Simulation summary

crystal	space group	case	theory	result
TaAu	P4/nmm	-	MACE-MPA-0 (machine-learned potential)	wavenumber of the lowest-lying optical phonon at the Brillouin zone centre (negative if imaginary) 30.07 cm^-1
Ir2Cu2Ni	R-3m	cell parameters taken from Ir2Cu2Pd	HSE03	net spin moment 0.17 μB/atom